AgCeSi2 (Cmcm) by r²SCAN → density of states within about 0.2 eV of the Fermi level 1.026 states/eV per atom, spin polarisation near the Fermi level 64.47 %, largest spin moment on one atom 0.719 μB
Pt3RhSc3 (R-3), gold replacing rhodium (AuRh) (14-fold site), 1/4 substitution by r2SCAN+rVV10 → density of states within about 0.4 eV of the Fermi level 0.476 states/eV per atom
Ni2Y2Se (R-3m), (11-20) slab, film thickness 7.8 Å by GGA-PBEsol → net moment 0.00 μB/atom
Sn2CuAu2Ni (Immm) by SevenNet-l3i5 (machine-learned potential) → energy of formation -0.11 eV/atom
Ru2MgGe2 (P4/mbm), gold replacing ruthenium (AuRu), 1/12 substitution by GGA-PBEsol → density of states within about 0.4 eV of the Fermi level 0.376 states/eV per atom
ordered PbSe0.5Te0.5 (I4_1/amd), (100) slab, film thickness 15.7 Å by DFT-LDA → electron affinity 4.04 eV
AgRbO2 (C2/c), phosphorus replacing oxygen (PO), 1/16 substitution by r²SCAN → net spin moment of the cell 1 μB, largest spin moment on one atom 0.475 μB
AgTeCl2F4 (I4/mmm) by PET-MAD-S 1.6 (machine-learned potential) (remark: doubtful: the cell and its end members may not have kept one structure) → energy of mixing from AgTeF6 and AgTeCl6 in the Fm-3m structure -12.13 meV/atom
Ti2NbMn3 (P4/mmm) by DFT-LDA → computed band gap 0.00 eV
In5YLa4 (P4/mmm), (110) slab, film thickness 10.8 Å by r2SCAN+D3(BJ)+SOC → computed band gap 0.00 eV
Heusler InAu2Gd, neutral missing gold atom (VAu), supercell of 32 atoms by GGA-PBEsol → mean outward shift of the defect site's first shell of neighbours -0.019 Å, largest shift of a host atom 0.059 Å
InPd3 (Pm-3m), (311) slab, film thickness 7.2 Å by PET-OMat-S (machine-learned potential) → surface energy 1.27 J/m2
GaRh2V (I4/mmm), (100) slab, film thickness 7.8 Å by DFT-LDA → density of states within about 0.2 eV of the Fermi level 1.091 states/eV per atom, spin polarisation near the Fermi level 27.69 %, largest spin moment on one atom 1.389 μB
ordered Cs0.75Rb0.25BaAs0.5Sb0.5 (I4mm) by GGA-PBEsol (remark: doubtful: two programs disagree under PBEsol) → hole mass (harmonic mean over directions) 0.919 m_e
PtTe (P6_3/mmc), lithium replacing platinum (LiPt), 1/16 substitution by r²SCAN → substitution energy -1.47 eV
Sn3Pt4MgCa2 (P-4m2), neutral tin antisite on the calcium site (SnCa), supercell of 30 atoms by GGA-PBEsol → density of states within about 0.4 eV of the Fermi level 0.506 states/eV per atom
Zn3AuPt2 (P4/mmm) by PET-OMat-S (machine-learned potential) → shear modulus (Hill average) 42.37 GPa, Young's modulus (Hill average) 115.7 GPa, elastic constant C11 221.5 GPa, elastic constant C12 99.35 GPa, elastic constant C13 124.6 GPa, elastic constant C33 161.0 GPa
SnCs2BrCl3I2 (Fmm2) by GGA-PBEsol (remark: doubtful) → mean electronic relative permittivity 3.752, long-wavelength refractive index (mean over directions) 1.937
WNb2B6 (R-3m) by r²SCAN → energy of formation -0.52 eV/atom
La4PtSeS2 (P2/m), neutral La vacancy (next to 1 Pt, 3 S and 2 Se), 32-atom cell by r²SCAN → density of states within about 0.4 eV of the Fermi level 0.661 states/eV per atom
Zr2Pt3Si4 (P21/c), neutral Si-on-Pt antisite (7-fold site), 36-atom cell by r²SCAN → mean outward shift of the defect site's first shell of neighbours -0.005 Å, largest shift of a host atom 0.182 Å
CsGaSe2 (C2/c) by PET-MAD-S 1.6 (machine-learned potential) → shear modulus (Hill average) 8.59 GPa, Young's modulus (Hill average) 21.46 GPa, Poisson's ratio (Hill average) 0.249, longitudinal speed of sound in a polycrystal 2.441 km/s, transverse speed of sound in a polycrystal 1.411 km/s, elastic Debye temperature 143.0 K
SnGa2Mn2 (P-3m1), (10-10) slab, film thickness 7.5 Å by r²SCAN → mean distance to the nearest neighbour 2.530 Å, distance between the film's outermost nuclei 6.175 Å, shortest distance between two atoms 2.488 Å
hexagonal Pt3Zr, yttrium replacing zirconium (YZr) (site 2 of 2), 1/8 substitution by PET-OMat-S (machine-learned potential) → substitution energy -0.01 eV
double perovskite BiLuSr2O6 by GGA-PBEsol → energy of formation -2.52 eV/atom
alpha-SrSiO3 (C2/c), Ga substituting for Si (site 2 of 2), 1 in 6 by r²SCAN → net spin moment of the cell 1 μB, largest spin moment on one atom 0.263 μB
Ca5Sr2Ba5 (C2/m), scandium replacing strontium (ScSr), 1/6 substitution by AM05 → density of states within about 0.4 eV of the Fermi level 1.301 states/eV per atom
NbZrN (P4/nmm), (100) slab, film thickness 8.2 Å by optB86b-vdW → work function 3.46 eV
ScPd6Ga2 (C2/m) by r²SCAN → lattice constant a 9.136 Å, lattice constant b 4.540 Å, lattice constant c 7.921 Å, density 9.915 g/cm³, mean distance to the nearest neighbour 2.545 Å, β of the conventional cell 123.0 °
In4Rh6NbTi (I4/mmm) by DFT-LDA → density of states within about 0.4 eV of the Fermi level 0.760 states/eV per atom
Cd2MgIr4Si (Amm2) by GGA-PBEsol → volume 14.9 Å³/atom
IrCaNaH6 (F-43m), neutral missing iridium atom (VIr), relative to the pure elements, supercell of 72 atoms by TM (remark: doubtful: it includes the strain energy of another functional's geometry) → defect formation energy 8.57 eV